First-principles data

crystal & case & functional & remark & result \\
\hline
p(2×2)-O/Ir(111) (0.25 ML, fcc hollow) & S atom (bonded to 3 Ir of the surface) of reacted COS (split into CO (on Ir) and S (on Ir)), areal coverage of 0.98 per square nanometer & PBEsol ΔSCF on r2SCAN+rVV10 geometries & not checked against measurements; other products may be lower & core-level S 2p3/2 binding-energy shift (relative to S bonded to C in gaseous COS, after adding the adsorbate-free surface's work function) -2.74 eV \\
polar orthorhombic zirconia & substitutional beryllium on the zirconium site (BeZr) & DD-RSH-CAM & this charge state isn't settled & distance from the Be atom to its nearest neighbour, O (charge -2) 1.55 Å; displacement of the Be atom from the lattice site (charge -2) 1.11 Å \\
amorphous InGaZnO$_{4}$ with a low mass density of 5.24 g cm⁻³ & O atom (bonded to 3 In and 1 Zn; 3.35 Å from the defect) at interstitial H (charge +1; as a hydroxyl; nearest metals Zn at 2.4 Å, Zn at 2.5 Å, In at 2.7 Å, Ga at 3.5 Å and In at 3.6 Å) & DFT-r2SCAN & not checked against measurements; a learned potential made the glass; without the cell's charged background, about 0.2 eV higher per unit of positive charge; with the core hole its sign may differ & initial-state O 1s binding-energy shift (relative to its element's mean in the defect-free film) -0.43 eV; initial-state O 1s binding-energy shift (relative to the same atom without the defect) 0.05 eV \\
amorphous In-Ga-Zn-O (In:Ga:Zn = 4:1:1) & O atom (neighbours In at 2.06 Å (which has 5 O), In at 2.10 Å (5 O), In at 2.13 Å (5 O); 2.61 Å from the defect) at an O vacancy (charge 0; the missing O was bonded to 2 In and 2 Ga; nearest metals Ga at 1.5 Å, Ga at 1.7 Å, In at 2.3 Å, In at 2.4 Å and Ga at 3.4 Å), broadened by 1 eV, energy scale aligned to the experimental peak of ZnO & r2SCAN with a full core hole & such values missed their lab check; a learned potential made the glass; the structure isn't a minimum in HSE06 & onset of the O K-edge absorption (where the cross-section reaches 0.25 Mb) 531.13 eV; centroid of the O K-edge absorption (over 528 to 548 eV) 538.18 eV; peak energy of the O K-edge absorption (1st of 2 peaks) 533.2 eV; peak energy of the O K-edge absorption (2nd of 2 peaks) 538.3 eV \\
gaseous Mn(CO)4⁺ & quintet, cation of: tetracarbonylmanganese & ωB97M-V//ωB97X-D3(BJ) & the singlet is spin-contaminated, so the true gap may differ much; a ground state's spin is unsure & electronic energy of the singlet relative to the quintet 0.43 eV \\
boron-doped zinc blende GaN, 2.08 at.% on the cation sublattice & relaxed lattice parameters and positions (zero stress), one Ga$_{47}$BN$_{48}$ SQS, no configurational averaging & DFT-r2SCAN & not checked against measurements & lattice constant a 4.480 Å \\
bare Si(100), with buckled dimers (p(2×2)) & C atom (bonded to 3 H and N; one of 2 alike) of intact adsorbed SiMe3(NMe2), coverage 0.85 per nm² & HSE06 ΔSCF on r2SCAN+rVV10 geometries & its lab check passed, but had no case like this & core-level C 1s binding energy (from the vacuum level of the adsorbate-free surface, calibrated to one measured line) 291.13 eV \\
Ru(EtCp)2 adsorbed on chlorinated monoclinic HfO2(-111), with 2.3 terminal Cl and 6.9 bridging Cl per nm² & intact molecule, surface coverage 0.76 nm^-2 & RPBE-D3//r2SCAN+rVV10 & not checked against measurements & adsorption energy (negative if bound) -0.67 eV \\
Co substituting for Hf in free-standing monolayer 1T-HfS$_{2}$ & - & DFT-HSE06 & such sites, shapes and spins missed their lab check & net spin moment (charge 0) 3 μB; distance from the Co atom to its nearest neighbour, S (charge 0) 2.35 Å; Bader charge of the Co atom (charge 0) 1.01 e; distance from the Co atom to its nearest neighbour, S (charge -1) 2.38 Å; Bader charge of the Co atom (charge -1) 1.04 e; net spin moment (charge -2) 3 μB \\
H$_{2}$ on the (0001) surface of ruthenium & - & RPBE//rev-vdW-DF2 & the same calculation in rev-vdW-DF2 missed its lab check & adsorption energy (negative if bound) -0.28 eV \\
gas-phase dissociative ionization e⁻ + InMe(NH2) → In(NH2)⁺ + CH3 + 2 e⁻ & - & r2SCAN-D4//ωB97X-D3(BJ) & not checked against measurements & thermochemical threshold energy at 0 K 8.61 eV \\
amorphous In-Ga-Zn oxide (In:Ga:Zn = 5:1:3) & O atom (bonded to 3 In and 1 Zn at 2.05 to 2.48 Å), defect-free, quenched sample 4 & HSE06 on r2SCAN geometries & such values missed their lab check; a learned potential made the glass & quadrupole coupling C_Q of ¹⁷O 2.48 MHz \\
amorphous In-Ga-Zn-O (In:Ga:Zn = 5:1:6) & Zn atom (bonded to 4 O; 1.91 Å from the defect) at an O vacancy (charge +2; the missing O was bonded to 2 In and 2 Zn; nearest metals Zn at 1.9 Å, In at 2.2 Å, In at 2.3 Å, Zn at 2.6 Å and Ga at 3.2 Å) & DFT-r2SCAN & such values missed their lab check; a learned potential made the glass & quadrupole coupling C_Q of ⁶⁷Zn 18.7 MHz; field-gradient asymmetry η 0.28 \\
bare W(110) & reaction C5H7O2* + NH3 → Hacac + NH2* at a full inhibitor layer of acetylacetone (enol) (bound by Hacac → C5H7O2* + ½ H2; 2.7 per nm²), 1.48 nm² cell, gas at 10 Pa & transition-state theory on r2SCAN+rVV10 & this method missed its lab check on layers' densities and losses; the loss may only thin the layer & log10 of the net rate per site in s⁻¹, ignoring competing reactions (150 °C) -15.9; log10 of the net rate per site in s⁻¹, ignoring competing reactions (250 °C) -11.3; log10 of the net rate per site in s⁻¹, ignoring competing reactions (350 °C) -8.3; log10 of the net rate per site in s⁻¹, ignoring competing reactions (450 °C) -6.0 \\
amorphous In-Ga-Zn-O (In:Ga:Zn = 1:1:4) & O atom (bonded to 4 Zn; 2.74 Å from the defect) at an O vacancy holding one H (charge -1; as H on metal; the missing O was bonded to 4 Zn; nearest metals Zn at 1.1 Å, Zn at 1.6 Å, Zn at 2.2 Å, Zn at 3.2 Å and Zn at 3.3 Å) & LAK on r2SCAN geometries & such values missed their lab check; a learned potential made the glass; metals trap two of the electrons, and in HSE06 such forms are almost never as stable as charge +1; includes a lasting rearrangement of the glass & quadrupole coupling C_Q of ¹⁷O 3.09 MHz \\
aqueous reaction HF + [Si(OH)3(OGa(OH)3)]⁻ → Si(OH)4 + [GaF(OH)3]⁻ & purely implicit solvation in pure water, undissociated molecules at 1 M & PBE0-D3(BJ)/SMD//B3LYP-D4 & checked against only a few measurements; the continuum hydrates HF too weakly; continuum solvation is poor at so high a charge & Gibbs energy of reaction at 25 °C -31.8 kJ/mol \\